DFT results

ordered LiTa0.5Nb0.5O3 (space group R-3) by DFT (PBE) => calculated smallest valence-to-conduction band gap at the same k-point 3.026 eV
Zr4GeBi7 (space group Pm) by PET-MAD-S 1.6 (machine-learned potential) => lowest optical phonon frequency at Γ (imaginary shown as negative) 45.24 1/cm
ordered SnS0.25Se0.25Te0.5 (space group C2/m) by MACE-MPA-0 (machine-learned potential) => lowest optical phonon frequency at Γ (imaginary shown as negative) -30.22 1/cm
ZrCr3N4 (space group R-3m) by SevenNet-l3i5 (machine-learned potential) => Voigt–Reuss–Hill shear modulus 73.55 GPa, Hill Young's modulus EH 201.9 GPa, c11 408.4 GPa, c12 297.3 GPa, c13 198.8 GPa, c33 279.3 GPa